First-principles data

* fragmentation of surface-bound Ni(CO)4 into surface-bound Ni(CO)3 and CO on silicon-terminated NiSi2(111) with 15.6 predeposited silicon atoms per square nanometer, 1.15 nm² cell: harmonic transition-state theory on r2SCAN+rVV10//rev-vdW-DF2 (remark: the same calculation in rev-vdW-DF2 missed its lab check on clean surfaces' barriers) log10 kf(200 °C) in s⁻¹ 4.8, log10 kf(300 °C) in s⁻¹ 6.0, log10 kf(400 °C) in s⁻¹ 6.8, log₁₀(k_−1/s⁻¹), reverse step, per site with θ = 1 for each reacting adsorbate, T = 300 °C 4.9, log10 of the probability of reaction per surface impingement from the gas at 300 °C -7.3
* Co(tmeda)Cl2 adsorbed on Si-terminated CoSi2(111) precovered with 6.1 I per nm², 1.49 nm² cell, tmeda: tetramethylethylenediamine: rev-vdW-DF2 (remark: this method missed its lab check on clean surfaces; an adsorbed state may be short-lived) adsorption energy E_ads (negative = bound) -0.37 eV
* [VO(C6H5O7)(OH)(H2O)]⁻ dissolved in water, distorted octahedral, singlet, ligand bound by 1 alcohol O and 2 carboxyl O, protonated at carboxyl O; ligand, in any protonation state: citrate: B3LYP-D4/C-PCM with no outer waters V–O (ligand alcohol) bond distance 1.799 Å, shortest distance from V to a coordinated carboxyl O atom 1.982 Å, largest distance from V to a coordinated carboxyl O atom 2.287 Å, V–O(oxo) bond distance 1.583 Å, vanadium–hydroxide bond length 1.814 Å, V–OH₂ distance 2.108 Å
* in-diffusion of C at ferromagnetic Co(0001), 2.1 C atoms/nm², from its most stable site up to 2.15 Å deep to that 2.15 to 4.3 Å deep: BEEF-vdW + harmonic transition-state theory on rescaled rev-vdW-DF2 geometries and vibrations (remark: the same calculation in rev-vdW-DF2 missed its lab check; a lower route may have been missed) log10 k (k in s⁻¹) at 200 °C -5.4, log10 k (k in s⁻¹) at 300 °C -2.2, log10 k (k in s⁻¹) at 400 °C 0.1
* In2O3 in the Ia-3 structure with 3.12% substitution of In by Bi (9.5×10²⁰ cm⁻³), periodic array of neutral dopants, site beside 6 O, at the undoped r2SCAN lattice, site symmetry -3, no spin-orbit coupling: LAK on r2SCAN geometries (remark: not checked against measurements; another form is close in energy, and other methods may prefer it) theoretical ⟨E⟩ − Ev of the impurity band in the bandgap 1.01 eV, theoretical lower edge of the impurity band (IB) in the bandgap relative to EV 0.80 eV, theoretical high-energy edge of the impurity band in the forbidden gap, measured from the top of the valence band 1.07 eV, electron occupancy of the impurity band in the bandgap 100 %, Bi character of the in-gap impurity band 24 %, weight on the first coordination shell of Bi of the impurity band (IB) within the bandgap 59 %
* amorphous InGaO_x (In/Ga = 1/5), H atom (neighbours Ga at 1.58 Å (which has 4 O), Ga at 2.15 Å (5 O); nearest O at 2.55 and 2.69 Å) at an O vacancy holding one H (charge +1; as H on metal; the missing O was bonded to 3 Ga; nearest metals Ga at 2.0 Å, Ga at 2.1 Å, Ga at 2.2 Å, In at 3.5 Å and In at 3.7 Å): HSE06 on r2SCAN geometries (remark: such values missed their lab check, which had only other elements; a learned potential made the glass) ²H NMR quadrupolar coupling parameter C_Q 0.084 MHz, ηQ 0.07
* OH-terminated α-cristobalite SiO2(101) bearing 4.9 single Si–OH groups per square nanometer, C atom (in a molecule with no bond to the surface; bonded to 3 H and C; one of 3 alike) of intact adsorbed tBuNHNH2, coverage 0.61 per nm²: r2SCAN ΔSCF on r2SCAN+rVV10 geometries (remark: its lab check passed, but had no case like this) C 1s BE (vs. E_vac of the adsorbate-free surface, one-point calibration to experiment) 290.78 eV
* zincblende ZnS, B interstitial defect: r2SCAN (remark: the spin is unsure; a lower state may be missing) number of singly occupied orbitals in the +3 charge state 0.0, number of singly occupied orbitals in the +1 charge state 0.0, number of singly occupied orbitals in the 0 charge state 1, number of singly occupied orbitals in the -1 charge state 0.0, m_loc(B), q = 0, PAW-sphere projection 0.19 μ_B